Calculated properties

LDA gives a neutral vacant C site (Va_{C}) (site 2 of 4) in ordered Sn₀.₂₅Si₀.₇₅C (P3m1) (32-atom supercell, referenced to the pure elements) (remark: doubtful: it includes the strain energy of another functional's geometry) a formation energy E_f of 0.33 eV.